First-principles data

RPBE run on Co at the symmetric Σ7 (21-30)[0001] tilt GB in hexagonal close-packed Ru, solute coverage of 1.64 nm⁻² (remark: the same calculation in r2SCAN missed its lab check) finished: segregation energy at the most stable site, relative to the most stable site in bulk Ru (negative = bound) = -0.42 eV